Computed values

Zn-site Sn near the a-Al2O3/a-InGaZn4O7 interface, at a depth of 1.4 Å in amorphous InGaZn4O7 from interface 2, 4-fold coordinated by O / DFT-HSE06 (remark: one site in one model; shallow levels aren't counted; includes a wider rearrangement of the stack) / equilibrium charge state for E_F = E_VBM of a-InGaZn4O7 2 e / stable charge state at the CBM of amorphous InGaZn4O7 0.00 e
extra O atom at an interstitial site near the amorphous HfO2/amorphous InGaZn4O7 interface, depth of 0.5 Å in amorphous InGaZn4O7 from interface 1, 2 O neighbor(s) in charge state +2, 2 Hf and 1 Zn neighbor(s) in charge state -2 / HISS (remark: one site in one model; shallow levels aren't counted; includes a wider rearrangement of the stack; the defect moves or rebonds away from this site; its depth differs with its charge) / equilibrium charge state for E_F = E_VBM of a-InGaZn4O7 2 e / stable charge state at the CBM of amorphous InGaZn4O7 -2 e